Calculated properties

Within optB88-vdW, Pt4Se3S5 (space group Pm) (remark: doubtful: it includes the strain energy of another functional's geometry) is found to have an energy of mixing from PtS2 and PtSe2 in the R-3m structure of 5.110 meV/atom.